Computed values

Task: estimate the GGA-PBEsol result for CV2 (space group #164).
Answer: lowest zone-center optical phonon frequency (negative if imaginary) 226.0 cm-1

Task: estimate the PBE+D3(BJ) result for BrClN2Zr2 (space group #25).
Answer: lowest zone-center optical phonon frequency (negative if imaginary) 55.68 cm-1 and orientationally averaged electronic relative permittivity ε_r,∞ 5.629

Task: estimate the SevenNet-0 (machine-learned potential) result for Fe8ReW3 (space group #156).
Answer: lowest zone-center optical phonon frequency (negative if imaginary) 33.92 cm-1

Task: estimate the GGA-PBEsol result for AlAs2Ga2N (space group #44).
Answer: lowest zone-center optical phonon frequency (negative if imaginary) 63.22 cm-1